Computed values

r²SCAN+rVV10 run on ZrHf₂SeS₅ (space group Cm) finished: mean atomic volume = 23.0 A^3/atom